- HfMo2 [Fd-3m], Re substituting for Mo, 1 in 16: revPBE density of states within about 0.4 eV of the Fermi level 0.557 states/eV per atom
- orthorhombic Mo3ReS8 [#25]: GFN1-xTB (tight binding) (remark: doubtful: it relaxed to a cell whose proportions differ from the given one's by over 8%) density of states within about 0.4 eV of the Fermi level 0.280 states/eV per atom
- Ta2NbGe6 [C222]: PW91 density of states within about 0.4 eV of the Fermi level 0.338 states/eV per atom
- rhombohedral PtAu [#166]: LDA density of states within about 0.4 eV of the Fermi level 0.687 states/eV per atom
- hexagonal HfSeTe [#187], Sb_Hf defect (next to 6 Se), 12.5% Sb doping, -0.5% biaxial strain in the (0001) plane: LDA density of states within about 0.4 eV of the Fermi level 0.447 states/eV per atom
- hexagonal Cr3Co3Ir2 [#187]: LDA (remark: doubtful: the average over energy may be far from the value at the Fermi level itself, and can even change the other way) density of states within about 0.4 eV of the Fermi level 1.101 states/eV per atom
- trigonal Pb4SiGe7 [#156]: GGA-PBEsol density of states within about 0.4 eV of the Fermi level 0.232 states/eV per atom
- B20 PtAl [P213], neutral Pt vacancy, 32-atom cell: GGA-PBEsol density of states within about 0.4 eV of the Fermi level 0.245 states/eV per atom
- monoclinic Nb2W2CN3 [#6], Ti_W defect (next to 2 C and 4 N), 1 out of 6: GGA-PBE density of states within about 0.4 eV of the Fermi level 0.112 states/eV per atom
- cubic ThSc3As4 [#221]: r²SCAN density of states within about 0.4 eV of the Fermi level 0.286 states/eV per atom
- NbRu2Al [Fm-3m]: r2SCAN+rVV10 density of states within about 0.4 eV of the Fermi level 0.067 states/eV per atom
- trigonal NbWS3Se [#156]: r²SCAN (remark: doubtful) density of states within about 0.4 eV of the Fermi level 0.372 states/eV per atom
- orthorhombic TaNb2N3 [#38], W_Ta defect, x_W = 20%: r²SCAN density of states within about 0.4 eV of the Fermi level 0.078 states/eV per atom
- hexagonal TiMoTe4 [#187], neutral Mo_Ti defect, +1.5% biaxial strain in the (0001) plane, 24-atom supercell: LDA density of states within about 0.4 eV of the Fermi level 0.441 states/eV per atom
- tetragonal Si3C [#115], (001) biaxial strain, ε∥ = +1.2%: rev-vdW-DF2 density of states within about 0.4 eV of the Fermi level 0.113 states/eV per atom
- rhombohedral AlCu [#166], Sn_Al defect, 1 out of 16: LDA density of states within about 0.4 eV of the Fermi level 0.325 states/eV per atom